[HSE06 with spin–orbit coupling] lucabindiite (KAs4O6Cl), n-type conduction: maximum power factor divided by relaxation time at room temperature with a Seebeck coefficient magnitude of at least 100 μV/K = 10 ×10¹⁰ W/(m K² s)